Computed values

compound & system & theory & remark & result \\
\hline
amorphous Al$_2$O$_3$ with 7.2 OH per 100 Å² of surface & reaction [C3H7O]* + Mo(CO)6 → [C3H7O]Mo(CO)5* + CO at a full inhibitor layer of isopropanol (bound by iPrOH + OH* → C3H7O* + H2O; 3.6 per nm²), lateral cell area: 1.11 nm² & rev-vdW-DF2//r²SCAN+rVV10 & not checked against measurements; one patch of a glass that a learned potential made; the slab has a lower form & saddle-point energy relative to the isolated reactants 1.42 eV; transition-state energy relative to the adsorbed state 1.75 eV; reaction energy from the separated reactants to the adsorbed products 1.22 eV; reaction energy from the separated reactants to the separated products 1.23 eV \\
bare W(110) & reaction MoO2Cl2 → MoO2Cl* + Cl* at a full inhibitor layer of pyridine (bound by pyridine → C5H4N* + ½ H2; 4.7 per nm²), 1.48 nm² cell & rev-vdW-DF2//r²SCAN+rVV10 & not checked against measurements; the inhibitors move aside, over an unknown barrier; the top may be a constrained point on the way into the layer & saddle-point energy relative to the isolated reactants 0.33 eV \\
amorphous SiO$_2$ with 4.1 OH per 100 Å² of surface & reaction [C4H10O2Si]H* + HfCp(NMe2)3 → [C4H10O2Si]Hf(C5H5)(NMe2)2* + HNMe2 (HfCp(NMe2)3 = (cyclopentadienyl)tris(dimethylamido)hafnium) at a full inhibitor layer of butyltrihydroxysilane (bound by Si(nBu)(OH)3 + H* → SiC4H11O2* + H2O; 2.8 per nm²), less one molecule per cell,, lateral cell area: 1.45 nm² & r²SCAN+rVV10 & not checked against measurements; one patch of a glass that a learned potential made; the slab has a lower form & saddle-point energy relative to the isolated reactants -1.00 eV; reaction energy from the separated reactants to the adsorbed products -2.01 eV; reaction energy from the separated reactants to the separated products -1.39 eV \\
bare Ru(0001) slab & reaction Hf(OtBu)4 → C16H35HfO4* + H* (by C-H scission; Hf(OtBu)4 = tetrakis(tert-butoxo)hafnium) at a full inhibitor layer of trimethoxy(propyl)silane (bound by Si(nPr)(OMe)3 → SiC6H15O3* + ½ H2; 1.9 per nm²), lateral cell area: 1.57 nm² & r²SCAN+rVV10 & not checked against measurements; an unconfirmed saddle; the inhibitors move aside, over an unknown barrier & saddle-point energy relative to the isolated reactants 0.45 eV; transition-state energy relative to the adsorbed state 1.46 eV; transition-state energy difference between the inhibited and uninhibited surfaces (inhibited − uninhibited, each at its best site) 2.77 eV \\